Calculated properties

| Formula | Space group | Functional | Result |
|---|---|---|---|
| Br4 Na1 V1 | P1̄ | r2SCAN+U+rVV10 shifted to the HSE06 gap | refractive index at long wavelengths 1.97; electronic permittivity 3.88; refractive index at 589 nm 2.08; birefringence at long wavelengths 0.179; birefringence at 589 nm 0.267; onset of direct absorption at 1 per μm 2.58 eV |
| Co1 Mg1 Sb1 | R3̄m | r2SCAN | states at the Fermi level 0.47 per eV per atom |
| Ba1 O6 Sr2 W1 | P2₁/c | r2SCAN | mean electron mass 0.97 m_e |
| Au4 Bi1 In1 Sn2 | I4/mmm | r2SCAN | interband ε2 (0.5 eV) 123; interband ε2 (0.75 eV) 63; interband ε2 (1 eV) 40; interband ε2 (1.25 eV) 25; interband ε2 (1.5 eV) 22; interband ε2 (2 eV) 16 |
| Pd4 Pt1 | R3̄m | r2SCAN | calculated band gap with spin-orbit coupling 0.00 eV |
| Ge3 La1 Rh6 Sb1 | P6̄m2 | r2SCAN | reflectance (450 nm) 49 %; reflectance (550 nm) 50 %; reflectance (633 nm) 52 %; reflectance (650 nm) 53 % |
| Fe(CO3)(SO4) | P-1 | r2SCAN+U+rVV10 | electron density of states mass 26 m_e; effective density of conduction states at 300 K 3.3e+21 per cm³; distance to the next conduction band of its spin 0.00 eV; hole mass 22 m_e; hole mass within layers 20 m_e; hole density of states mass 13 m_e |
| Au1 Cu1 Mg2 Sc2 Zn2 | P4̄m2 | r2SCAN | width of hyperbolic range 0.00 eV; mean interband ε2 from 800 to 2500 nm 35 |
| Al3 Ga1 La2 Pd4 | P4̄m2 | r2SCAN | resistivity times mean free path along worst axis 37.6 ×10⁻¹⁶ Ω m² |
| B4 Nb3 Zr1 | Pmm2 | r2SCAN | mean Bader charge (Zr) 1.48 e; mean Bader charge (Nb) 1.00 e; mean Bader charge (B) -1.12 e |
| Au1 Pt2 Ti1 | Pmmn | r2SCAN | plasma frequency 4.40 eV; rms Fermi velocity 5.50 ×10⁵ m/s; resistivity times mean free path 14.7 ×10⁻¹⁶ Ω m²; lowest plasma frequency 3.07 eV; highest plasma frequency 5.23 eV; resistivity times mean free path along best axis 10.8 ×10⁻¹⁶ Ω m² |
| Ce3 Ge1 K3 Se8 | R3̄m | r2SCAN+rVV10 | calculated whole band gap of the insulating spin 0.91 eV |
| Pt3 Rh1 Ti4 | Pm | r2SCAN | electrons per atom (filled shells, Ti 3d) 2.8; band centre from the Fermi level (filled shells, Ti 3d) -2.34 eV; electrons per atom (filled shells, Rh 4d) 8.3; band centre from the Fermi level (filled shells, Rh 4d) -3.13 eV; electrons per atom (filled shells, Pt 5d) 8.9; band centre from the Fermi level (filled shells, Pt 5d) -4.31 eV |
| Hf1 Ir2 La1 Zn1 | I4̄m2 | r2SCAN | energy of formation -0.8 eV/atom |
| Hf1 N6 Nb3 Sc2 | C2/m | r2SCAN | states at the Fermi level per eV per atom of its element (Sc 3d) 0.24; states at the Fermi level per eV per atom of its element (Hf 5d) 0.11; states at the Fermi level per eV per atom of its element (Nb 4d) 0.74; states at the Fermi level per eV per atom of its element (N 2p) 0.11 |
| Ag4MnSe4 | I-42m | r2SCAN | net moment 0.3 μB/atom |